HSE12s gives the (11-20) surface of intermetallic Co2Ag3Cu [P3m1] (4.0 Å film) (remark: doubtful: it includes the strain energy of another functional's geometry) a γ_surf of 0.90 J/m^2.
r2SCAN+rVV10 predicts that neutral V_Se (site 1 of 8) in ordered Ta0.5Nb0.5WSe4 [P3m1] (36-atom cell) has an average DOS within approximately ±0.4 eV of the Fermi level of 0.292 states/eV per atom.
Experimentally, bulk LaPtBN (P4/nmm) has a band gap of 0 eV (a metal, no gap). HSE predicts that the (100) surface of LaPtBN [P4/nmm] (5.7 Å film) has a computed VBM–CBM gap of 0.00 eV.
r²SCAN gives the (010) surface of intermetallic NiCu5 [Amm2] (6.3 Å film) a vacuum work function of 4.44 eV.
vdW-DF3-opt1 gives ordered Mg0.25Cd0.5Zn0.25Se [P3m1] a computed VBM–CBM gap of 0.76 eV.
HSE predicts that intermetallic NbMn4In [F-43m] has an average DOS within approximately ±0.4 eV of the Fermi level of 0.515 states/eV per atom, a spin polarisation in the vicinity of the Fermi level of -12.39 % and a maximum local spin moment of 3.636 Bohr magnetons.
HSE gives Nb_V in VP2O7 [C2/c] (1 in 4) (remark: doubtful) a computed largest energy gap near the Fermi level of 2.837 eV.
HSE predicts that copper molybdate-III (remark: not the ground state) has a computed largest energy gap near the Fermi level of 2.723 eV, a computed energy separation between the highest filled and lowest empty states of 2.723 eV and a maximum local spin moment of 0.769 Bohr magnetons.
r2SCAN+SOC predicts that the (110) surface of intermetallic SrAuAg [Pnma] (4.0 Å film) has an average DOS within approximately ±0.2 eV of the Fermi level of 0.234 states/eV per atom.
SCAN predicts that Cl_Se in LaPd4Se2 (lanthanum palladium selenide) [P4_2/mnm] (1 in 8) has an average DOS within approximately ±0.4 eV of the Fermi level of 0.380 states/eV per atom.
r²SCAN predicts that neutral At_i in RaCoO6At [P312] (27-atom cell) has a maximum host-atom displacement of 0.362 Å.
TASK predicts that Ti2MnSe6 (titanium manganese selenide) [C2/m] has a magnetic moment per atom of 0.34 Bohr magnetons per atom.